Calculations on CuRhZr4 (space group Cmmm) (at the lattice parameters of Ti4RhCu) with r2SCAN meta-GGA yield a lowest Γ-point phonon frequency excluding acoustic modes (imaginary reported as negative) of 86.04 cm-1.

Calculations on 2H-WSe2 (space group P63/mmc) (-1.5% uniaxial strain along [11-20]) with r2SCAN+D3(BJ) yield an E_strain of 2.976 meV atom⁻¹ and a σ_uniaxial (tensile > 0) of -3.090 GPa.

Calculations on B4CO4 (space group I-4) (pressure: 2.5 GPa) with r2SCAN meta-GGA yield a lattice parameter a of 5.691 Å, a c-axis length of 3.682 Å, a density of 3.321 g/cm3, a mean NN distance of 1.501 Å, a smallest first-neighbour distance of boron of 1.494 Å and a maximum distance from B to its first-shell neighbors of 1.558 Å.

With PET-MAD-S 1.6+D3(BJ) (machine-learned potential), we obtain for ordered BaS0.75Se0.25 (space group Pm-3m) a mean atomic volume of 33.4 Å³ per atom.